formula	space group	case	method	remark	result
LaAlSe2	P21/m	-	DFT-r2SCAN	-	mean electronic dielectric constant ε_∞ 11.67; directionally averaged long-wavelength refractive index 3.416
CsLi2Sb	Pmmn	-	DFT (LDA)	doubtful	mean electronic dielectric constant ε_∞ 6.766; directionally averaged long-wavelength refractive index 2.601
ordered CsAgSe0.5Te0.5	P4mm	in the Cs2Na2SeTe lattice	DFT-PBEsol	doubtful	mean electronic dielectric constant ε_∞ 6.799; directionally averaged long-wavelength refractive index 2.607
BaPdF6	Fm-3m	-	EV93	-	mean electronic dielectric constant ε_∞ 2.260; directionally averaged long-wavelength refractive index 1.503; optical anisotropy Δn (n_e − n_o) 0.000
AuCl3K4	Pm-3m	-	DFT-PBEsol	-	mean electronic dielectric constant ε_∞ 2.750; directionally averaged long-wavelength refractive index 1.658; optical anisotropy Δn (n_e − n_o) 0.000
AsCd2I	I-42d	-	DFT-PBEsol	doubtful	mean electronic dielectric constant ε_∞ 8.464; directionally averaged long-wavelength refractive index 2.909
GaO6Sc3	R-3	-	DFT-r2SCAN	-	mean electronic dielectric constant ε_∞ 4.178; directionally averaged long-wavelength refractive index 2.044; optical anisotropy Δn (n_e − n_o) -0.015
OSb2Sr4	I4mm	uniaxial [001] strain of +2%	DFT-PBEsol	doubtful	mean electronic dielectric constant ε_∞ 8.659; directionally averaged long-wavelength refractive index 2.943
NO2TiY	I2_12_12_1	-	DFT-PBEsol	-	mean electronic dielectric constant ε_∞ 8.076; directionally averaged long-wavelength refractive index 2.842
Mg2CdZnO4	P-4m2	-1% uniaxial strain along [001]	r²SCAN+D3(BJ)-ATM	-	mean electronic dielectric constant ε_∞ 3.693; directionally averaged long-wavelength refractive index 1.922
MgS6V2	C2/m	+1.5% (001) biaxial strain	DFT-PBEsol	doubtful	mean electronic dielectric constant ε_∞ 10.86; directionally averaged long-wavelength refractive index 3.296
Ba2AuO2Cl	R-3m	-	N12	-	mean electronic dielectric constant ε_∞ 3.490; directionally averaged long-wavelength refractive index 1.868; optical anisotropy Δn (n_e − n_o) -0.005
Cd2Zn2Se3Te	Pm	-	HLE16	-	mean electronic dielectric constant ε_∞ 5.384; directionally averaged long-wavelength refractive index 2.320
Ga4Se3S5	P1	-	DFT-PBEsol	doubtful	mean electronic dielectric constant ε_∞ 8.620; directionally averaged long-wavelength refractive index 2.936
ordered Na0.5Li0.5Cl	Amm2	-	DFT-r2SCAN	-	mean electronic dielectric constant ε_∞ 2.262; directionally averaged long-wavelength refractive index 1.504
Ba2HfS4	I4/mmm	(001) in-plane biaxial strain of -2.25%, no out-of-plane cell relaxation	DFT-r2SCAN	doubtful	mean electronic dielectric constant ε_∞ 6.341; directionally averaged long-wavelength refractive index 2.518